First-principles data

r2SCAN+rVV10 run on unsupported 8-cation-layer (101) slab cleaved from ferroelectric o-ZrO2 (Pca21), c as the polar axis, 2 O removed from each side per 37 Å² cell, 2 F added for every O removed (remark: not checked against measurements; includes the effect of the field from its faces' net charge; it may have no barrier to the lower form; only metastable) finished: area-normalized excess energy ΔE/2A (average of both faces, relative to the crystal and free HF and H2O at 0 K) = -0.118 J/m2, energy measured from bulk monoclinic (P21/c) and reservoirs of free HF and H2O at 0 K = 0.5 meV per cation, energy of the exchange reaction between the bare film and HF, evolving H2O, per O replaced by 2 F (negative if exothermic) = -2.617 eV, E_rel with respect to the lowest minimum located for this film = 69 meV per cation